Computed values

crystal; space group; case; functional; remark; ⟨τph-def⁻¹⟩ at 2 THz (IFC perturbation only) [ns⁻¹]; ⟨τph-def⁻¹⟩ at 3 THz (IFC perturbation only) [ns⁻¹]; ⟨τph-def⁻¹⟩ at 4 THz (IFC perturbation only) [ns⁻¹]; ⟨τph-def⁻¹⟩ at 6 THz (IFC perturbation only) [ns⁻¹]; ⟨τph-def⁻¹⟩ at 8 THz (IFC perturbation only) [ns⁻¹]; ⟨τph-def⁻¹⟩ at 12 THz (IFC perturbation only) [ns⁻¹]
3C-SiC; F-43m; Al on Si's site, charge -1, no free-carrier scattering, 1e20 defects/cm³; PBEsol (partly with r2SCAN force constants) + T-matrix and Boltzmann transport; "the same calculation in r2SCAN missed its lab check on dopants that give free carriers; the defect's scattering is probably a little low"; 0.014; 0.071; 0.26; 2.9; 22; 19